Computed values

Q: What does transition-state theory on rev-vdW-DF2//r2SCAN+rVV10 (no better than guessing on published processes) give for the initial uptake of dicobalt hexacarbonyl tert-butylacetylene with no inhibitor on clean Co(0001) compared with amorphous SiO2 with an OH density of 4.1 nm⁻² (under 10 Pa of precursor) (remark: this method missed its lab check on sticking probabilities; first steps on ideal surfaces, not a film's selectivity; one patch of a glass that a learned potential made; the slab has a lower form; this approach missed its lab check on selectivity; uptake on Co(0001) may be too high; uptake on SiO2 is rough)?
A: The base-10 logarithm of the uptake rate on Co(0001) relative to SiO2 at 150 °C is 13.5, the base-10 logarithm of the uptake rate on Co(0001) relative to SiO2 at 250 °C is 11.7 and the base-10 logarithm of the uptake rate on Co(0001) relative to SiO2 at 350 °C is 10.5.